Calculated properties

M-phase (P21/c) HfO₂ (010) film with 6 layers of metal ions and vacuum on both sides, with 1 NH3 taken up on each face per 26 Å² cell by r2SCAN+rVV10 (remark: not checked against measurements) => mean cation q_Bader (cation layer 1 from the surface, two-face average) 2.61 e, mean cation q_Bader (cation layer 2 from the surface, two-face average) 2.65 e, mean cation q_Bader (cation layer 3 from the surface, two-face average) 2.65 e
M-phase (P21/c) ZrO₂ (1̄01) film with 8 layers of metal ions and vacuum on both sides, at -3% biaxial strain, bare by r2SCAN+rVV10 (remark: not checked against measurements) => mean cation q_Bader (cation layer 1 from the surface, two-face average) 2.61 e, mean cation q_Bader (cation layer 2 from the surface, two-face average) 2.67 e, mean cation q_Bader (cation layer 3 from the surface, two-face average) 2.67 e, mean cation q_Bader (cation layer 4 from the surface, two-face average) 2.67 e
M-phase (P21/c) Hf₀.₅Zr₀.₅O₂ (1̄11) film with 5 layers of metal ions and vacuum on both sides, Hf and Zr in alternate planes, with 4 × (O replaced by NH) on each face per 44 Å² cell by r2SCAN+rVV10 (remark: not checked against measurements; sensitive to the arrangement of H) => average net cation charge from Bader analysis in cation layer 1, counted from the termination with the higher vacuum level 2.55 e, average net cation charge from Bader analysis in cation layer 2, counted from the termination with the higher vacuum level 2.66 e, average net cation charge from Bader analysis in cation layer 3, counted from the termination with the higher vacuum level 2.66 e, average net cation charge from Bader analysis in cation layer 4, counted from the termination with the higher vacuum level 2.64 e, average net cation charge from Bader analysis in cation layer 5, counted from the termination with the higher vacuum level 2.56 e
c-CeO₂(110) (fluorite, Fm-3m, free-standing slab, 5 cation layers), bare by r2SCAN+rVV10 (remark: not checked against measurements) => mean cation q_Bader (cation layer 1 from the surface, two-face average) 2.31 e, mean cation q_Bader (cation layer 2 from the surface, two-face average) 2.38 e, mean cation q_Bader (cation layer 3 from the surface, two-face average) 2.38 e
unsupported (0001) nanosheet of 6 cation layers taken from the wurtzite polymorph of ZnO (P6_3mc), 2×2 cell, with 2 × (F⁻ added on the positive face and H⁺ added on the negative face) per 36 Å² cell by r2SCAN+rVV10 (remark: not checked against measurements) => mean cation q_Bader (cation layer 1 from the +P face) 1.32 e, mean cation q_Bader (cation layer 2 from the +P face) 1.27 e, mean cation q_Bader (cation layer 3 from the +P face) 1.27 e, mean cation q_Bader (cation layer 4 from the +P face) 1.27 e, mean cation q_Bader (cation layer 5 from the +P face) 1.27 e, mean cation q_Bader (cation layer 6 from the +P face) 1.26 e
a free-standing (110) film of 4 cation layers cut from rutile (P42/mnm) TiO2, 2×1 cell, with 1 H2O taken up on each face per 38 Å² cell by r2SCAN+rVV10 (remark: not checked against measurements) => mean cation q_Bader (cation layer 1 from the surface, two-face average) 2.32 e, mean cation q_Bader (cation layer 2 from the surface, two-face average) 2.35 e
a free-standing (0001) film of 8 cation layers cut from α (corundum, R-3c) Al2O3, indexed on a 4.8 × 4.8 × 13.0 Å cell, with 3 H2O taken up on each face per 20 Å² cell by r2SCAN+rVV10 (remark: not checked against measurements) => mean cation q_Bader (cation layer 1 from the surface, two-face average) 2.52 e, mean cation q_Bader (cation layer 2 from the surface, two-face average) 2.52 e, mean cation q_Bader (cation layer 3 from the surface, two-face average) 2.52 e, mean cation q_Bader (cation layer 4 from the surface, two-face average) 2.52 e
7-cation-layer free-standing (110) slab of NaCl-type GaN (Fm-3m), bare by r2SCAN+rVV10 (remark: not checked against measurements; it may have no barrier to the lower form; only metastable) => mean cation q_Bader (cation layer 1 from the surface, two-face average) 1.43 e, mean cation q_Bader (cation layer 2 from the surface, two-face average) 1.71 e, mean cation q_Bader (cation layer 3 from the surface, two-face average) 1.73 e, mean cation q_Bader (cation layer 4 from the surface, two-face average) 1.72 e